Computed values

[DFT (PBEsol)] thortveitite-type Y2Si2O7, niobium dopant on a silicon site (Nb_Si), 1/6 substitution: total spin magnetic moment of the cell = 1 Bohr magnetons
[TM] α-Si3N4 in #159, gold dopant on a silicon site (Au_Si) (site 2 of 2), 1/12 substitution (remark: doubtful): total spin magnetic moment of the cell = 0.500 Bohr magnetons, maximum atom-resolved spin moment = 0.101 Bohr magnetons
[DFT (r2SCAN)] K2NiF4-type Ca2SiO4 in #139, silver dopant on a calcium site (Ag_Ca), 1/10 substitution: total spin magnetic moment of the cell = 1 Bohr magnetons, maximum atom-resolved spin moment = 0.292 Bohr magnetons
[DFT (PBEsol)] Ba2CuSi2O7 in #113, nitrogen dopant on an oxygen site (N_O) (site 1 of 3), 1/28 substitution: total spin magnetic moment of the cell = 5 Bohr magnetons, maximum atom-resolved spin moment = 0.642 Bohr magnetons
[r²SCAN+rVV10] Sr3CoPtO6 in #167, gallium dopant on a platinum site (Ga_Pt), 1/4 substitution: total spin magnetic moment of the cell = 13 Bohr magnetons, maximum atom-resolved spin moment = 2.726 Bohr magnetons
[DFT-LDA] Cu2ZnSiS4 in #31, tantalum dopant on a zinc site (Ta_Zn), 1/4 substitution: total spin magnetic moment of the cell = 0.937 Bohr magnetons, maximum atom-resolved spin moment = 0.509 Bohr magnetons
[DFT (PBEsol)] Ba3MgTaNbO9 in #156, neutral vacant barium site (Va_Ba) (site 3 of 3), supercell size: 30 atoms (remark: doubtful: the moment doesn't fit the electron count, so bands are partly filled on this k-mesh): total spin magnetic moment of the cell = 0.865 Bohr magnetons, maximum atom-resolved spin moment = 0.269 Bohr magnetons
[DFT (PBEsol)] SiO2 in Cc, Br substituting for O (site 2 of 4), 1 in 24: total spin magnetic moment of the cell = 1 Bohr magnetons, maximum atom-resolved spin moment = 0.124 Bohr magnetons